Simulation summary

GGA-PBEsol gives LaPt3Ga4 in P4/mmm, No. 123 (remark: without LO-TO splitting) a highest optical phonon frequency at Γ of 204 1/cm.
GGA-PBEsol gives RbTaF3 in Pm-3m, No. 221 (biaxial ε∥ = -1.5%, (001) plane) (remark: without LO-TO splitting) a highest optical phonon frequency at Γ of 475 1/cm.
vdW-DF-C09 gives BaZrP2 in R-3m (remark: without LO-TO splitting) a highest optical phonon frequency at Γ of 316 1/cm.
GGA-PBEsol gives CoCuAl2 in Fm-3m, No. 225 (remark: without LO-TO splitting) a highest optical phonon frequency at Γ of 331 1/cm.
GGA-PBEsol gives Zn2Y in P6/mmm, No. 191 (remark: without LO-TO splitting) a highest optical phonon frequency at Γ of 202 1/cm.
rev-vdW-DF2 gives Rh3Sn in Pm-3m, No. 221 (remark: without LO-TO splitting) a highest optical phonon frequency at Γ of 215 1/cm.
r²SCAN gives BaSrCa3Te5 in Cm, No. 8 (remark: without LO-TO splitting) a highest optical phonon frequency at Γ of 185 1/cm.
r²SCAN predicts that Na2BeGeSe3S in P1 (+1.5% biaxial strain in the (001) plane, other dimensions held) (remark: without LO-TO splitting) has a highest optical phonon frequency at Γ of 508 1/cm.